DFT results

type-II clathrate Ge (Fd-3m) was studied in r²SCAN shifted to the HSE06 gap, where its direct absorption coefficient at 589 nm equals 4.5 per μm and its ideal PCE at 0.5 μm absorber thickness (direct transitions only) equals 21.7 %. monoclinic Al2MgBa2Sb4 (C2/m) was studied in r²SCAN+rVV10, where its occupied Sb 5p band centre relative to the VBM equals -2.55 eV. Within r²SCAN+U, monoclinic MnMg2Ba2F10 (C2/m) is found to have a Pugh's ratio B/G of 2.65, a longitudinal acoustic velocity of 4.86 km/s, a speed of sound (transverse waves) of 2.43 km/s, an average sound speed v_avg of 2.73 km/s, a θD of 339 K and a minimum lattice thermal conductivity κ_min of 0.94 W/m-K. Within r²SCAN+rVV10, rhombohedral NpNa2RbI6 (R3) is found to have a net magnetic moment μ of 0.40 μB per atom. Within r2SCAN, Mg2Ag6Ga3 (P-1) is found to have a cell volume per atom of 17.6 A^3/atom. rhombohedral HfCaN2 (R-3m) was studied in r²SCAN shifted to the HSE06 gap, where its calculated onset energy in excess of the band gap Eg equals 0.88 eV, its lowest photon energy with direct absorption coefficient α_dir ≥ 10 μm⁻¹ equals 2.45 eV, its direct absorption coefficient at 589 nm equals 0.00 per μm and its ideal PCE at 0.5 μm absorber thickness (direct transitions only) equals 8.7 %. Within r2SCAN, tetragonal Rh6ZrU (P4/mmm) is found to have an unscreened plasma energy of the conduction electrons of 4.82 eV, a lowest bare plasma energy over all polarisations of 4.45 eV, an energy of the lowest-lying plasmon of 10.70 eV, a Q_LSP (−ε′/ε″) at 633 nm of 0.00, a percentage of solar radiation absorbed by an opaque slab of 40 % and a light transmittance τv of a 10 nm layer of 23 %. trigonal U2Ca4O9 (P-3c1) was studied in r²SCAN+U, where its average volume of calcium atoms by Bader partitioning equals 12.2 Å^3, its average volume of uranium atoms by Bader partitioning equals 16.1 Å^3 and its average volume of oxygen atoms by Bader partitioning equals 15.9 Å^3. Ba2SbTe5 (I4mm) was studied in r²SCAN+rVV10, where its Ba 5p PDOS per atom integrated over occupied states equals 6.0, its normalized first moment of the occupied Ba 5p projected density of states about EF equals -13.81 eV, its Sb 5s PDOS per atom integrated over occupied states equals 1.8, its normalized first moment of the occupied Sb 5s projected density of states about EF equals -9.51 eV, its Sb 5p PDOS per atom integrated over occupied states equals 3.0 and its Te 5s PDOS per atom integrated over occupied states equals 1.9. Within r2SCAN, CaMgGa6 (Pmm2) is found to have an absorption cross section per unit volume of a small sphere in water from 400 to 700 nm of 8.5 μm²/μm³ and an absorption cross section per unit volume of a small sphere in water from 700 to 1350 nm of 2.9 μm²/μm³. hexagonal Co2Ti (P63/mmc) was studied in r2SCAN, where its saturation magnetisation μ_0M_s equals 0.60 T and its Fermi-level spin polarization equals -31 %. Within r²SCAN+U, triclinic MnSO4F (P-1) is found to have a bulk elastic modulus of 52 GPa. CrThSe3 (Pnma) was studied in r2SCAN, where its avg. Bader charge (Cr) equals 1.09 e, its avg. Bader charge (Th) equals 2.25 e and its avg. Bader charge (Se) equals -1.12 e. monoclinic NaGeSbO5 (C2/c) was studied in r2SCAN, where its elastic constant C46 equals 20.5 GPa. monoclinic Sb3SeCl7 (Cm) was studied in r²SCAN+rVV10, where its Sb 5s PDOS per atom integrated over occupied states equals 1.9, its occupied Sb 5s band centre relative to the VBM equals -7.45 eV, its Sb 5p PDOS per atom integrated over occupied states equals 2.1, its Se 4p PDOS per atom integrated over occupied states equals 4.4, its occupied Se 4p band centre relative to the VBM equals -1.92 eV and its Cl 3p PDOS per atom integrated over occupied states equals 5.4. monoclinic GeVMoO6 (Pc) was studied in r²SCAN+U, where its elastic constant C46 equals 5.3 GPa.